Lu<sub>4</sub>Sb<sub>2</sub>BiAs in #166, R-3m chemical order, 40% hetero-pairs / DFT-PBEsol / density of states within about 0.4 eV of the Fermi level: 0.182 states/eV per atom
PdP<sub>2</sub>F<sub>12</sub> in #2 / hybrid DFT (HSE06) / calculated band gap: 3.17 eV
MnPt<sub>2</sub>Sb in #139 / OFR2 / formation energy: -0.24 eV per atom
CdS (cadmium(II) sulfide) in #160, -3% [1-100] uniaxial strain / DFT (LDA) / electron effective mass: 0.12 electron masses; vs measured: unstrained CdS (phase not stated): electron mass = 0.21 m_e (weighted average over directions)
A15 trivanadium silicide in #223, -0.5% [110] uniaxial strain / DFT (r2SCAN) / density: 5.857 g/cm³ / mean distance to the nearest neighbour: 2.395 Å / shortest distance from Si to its first shell of neighbours: 2.613 Å / longest distance from Si to its first shell of neighbours: 2.623 Å / mean transverse strain: 0.219 %; vs measured: unstrained V3Si (Pm-3n): density = 5.67 g/cm³ (X-ray)
CsCl-type plutonium antimonide / hybrid DFT (HSE06) / density of states within about 0.2 eV of the Fermi level: 0.911 states/eV per atom / spin polarisation near the Fermi level: 4.36 % / largest spin moment on one atom: 5.317 μB; vs measured: PuSb (NaCl type, Fm-3m): ordered moment = 0.75 μB (for Pu, ferromagnetic phase)
WMo<sub>2</sub>Co<sub>2</sub> in #107 / LAK / magnetic moment: 0.45 μB per atom
CaBi<sub>2</sub>O<sub>6</sub> in #162, +0.5% biaxial strain parallel to (10-10) / DFT-PBEsol / energy relative to the unstrained cell: 0.169 meV/atom / mean in-plane stress, positive in tension: 0.634 GPa
LiTaS<sub>3</sub> in #62, +3% biaxial strain parallel to (010) / DFT (r2SCAN) / longest distance from Li to its first shell of neighbours: 2.581 Å
YHfNO<sub>2</sub> in #24 / DFT-PBEsol / hole mass (harmonic mean over directions): 0.993 m_e / shear modulus (Hill average): 62.71 GPa / Young's modulus (Hill average): 169.9 GPa / Poisson's ratio (Hill average): 0.355 / longitudinal speed of sound in a polycrystal: 5.853 km/s
corundum-type Mg<sub>4</sub>Ta<sub>2</sub>O<sub>9</sub>, P-3c1 chemical order, 67% hetero-pairs / hybrid DFT (HSE06) / calculated band gap: 5.51 eV
Au3B2 in Imma / SG4 / density of states within about 0.2 eV of the Fermi level: 0.337 states/eV per atom
Nd<sub>2</sub>Cu<sub>2</sub>Cd in #71 / DFT-PBEsol / magnetic moment: 1.49 μB per atom
LuAlH6 in R-3m, at 6 GPa / r²SCAN+D4 (remark: doubtful) / hole mass (harmonic mean over directions): 0.449 m_e
AuAlTi<sub>2</sub>O<sub>6</sub> in #123, at p = 9 GPa / OFR2 (remark: doubtful: the average over energy may be far from the value at the Fermi level itself, and can even change the other way) / density of states within about 0.2 eV of the Fermi level: 0.206 states/eV per atom
SrNi<sub>2</sub>Sb<sub>2</sub> in #139 / DFT-PBEsol / volume: 20.7 Å³ per atom